DFT results

According to GGA-PBEsol, rhombohedral InScGaAlO$_{6}$ in R3 (uniaxially strained by +0.75% along [0001]) has a calculated band gap E$_{g}$ of 3.03 eV.

At the GGA-PBEsol level, cubic PbZrO3 in Pm-3m shows a calculated band gap E$_{g}$ of 2.28 eV.